Within r2SCAN meta-GGA, ScRhB4 (space group Cmmm) is found to have an elastic constant (C11) of 534 GPa, an elastic constant (C12) of 102 GPa, an elastic constant (C13) of 109 GPa, an elastic constant (C22) of 499 GPa, an elastic constant (C23) of 125 GPa and an elastic constant (C33) of 420 GPa.